DFT-r2SCAN predicts that AgAu₂F₈ (space group C2) has an Au–F nearest-neighbor distance of 1.91 Å and an Ag–F nearest-neighbor distance of 2.17 Å.